Simulation summary

HSE06+D3(BJ) run on Pd3TeS3Se2 in Cm finished: calculated energy band gap = 0.00 eV
MACE-MPA-0 (machine-learned potential) run on ordered In₀.₅Ga₀.₂₅Al₀.₂₅P₀.₇₅As₀.₂₅ in Cm, no. 8, same cell size and shape as In₂GaAlP₃Sb (remark: without LO-TO splitting) finished: maximum zone-center phonon frequency (no LO-TO splitting) = 347 cm⁻¹
hybrid DFT (HSE06) run on Sn₃AgEu in I4mm, no. 107 finished: near-Fermi-level density of states (DOS, window half-width ≈ 0.2 eV) = 0.264 states/eV per atom, spin polarisation in the vicinity of the Fermi level = 6.45 %, maximum atom-resolved spin moment = 7.041 μB
PET-OMAD-S (machine-learned potential) run on ordered Mg₀.₂Cd₀.₈Se in R3m, no. 160 (remark: without LO-TO splitting) finished: maximum zone-center phonon frequency (no LO-TO splitting) = 290 cm⁻¹
DFT-PBEsol run on Al₆BSb₇ in R3m, no. 160 finished: heat of formation = 0.04 eV per atom
HSE06+D3(BJ) run on Y₂H₂SeS₃ in Pm, no. 6, -1.5% strain applied along the [010] axis finished: calculated energy band gap = 2.66 eV
HSEsol run on W₂BiAgO₈ in P-1, no. 2 finished: calculated energy band gap = 2.80 eV
DFT-PBEsol run on BiIn₂Ni₃ in P6/mmm, no. 191 finished: lowest zone-centre optic mode frequency (negative when imaginary) = 33.51 cm⁻¹
DFT-PBEsol run on AlZr₂Mg in I4/mmm, no. 139 finished: Debye temperature (elastic) = 345.4 K
HSE06+D3 run on PS in C2/c, no. 15, under 4 GPa pressure finished: calculated minimum direct band gap = 2.540 eV
DFT (LDA) run on Mo2PtNi in Cmmm finished: near-Fermi-level density of states (DOS, window half-width ≈ 0.2 eV) = 0.890 states/eV per atom, mean carrier speed at the Fermi energy = 3.532 10⁵ m/s
DFT-PBEsol run on Ga₆CuCa in P4/mmm, no. 123 (remark: doubtful) finished: unit-cell edge length c = 7.777 Å
MS-B86bl run on TiCuP₂ in P4/nmm, no. 129 finished: mean atomic volume = 13.5 Å^3/atom
hybrid DFT (HSE06) run on Li2GeS3 in Imm2 finished: lowest zone-centre optic mode frequency (negative when imaginary) = 94.91 cm⁻¹
PET-MAD-S 1.6 (machine-learned potential) run on Ge₄RuP₄ in P1, no. 1, under biaxial strain of -3% in the (001) plane finished: mean atomic volume = 17.6 Å^3/atom
LC-ωPBE run on Mg₃RbCs₂H₉ in R-3m, no. 166 finished: mean atomic volume = 16.0 Å^3/atom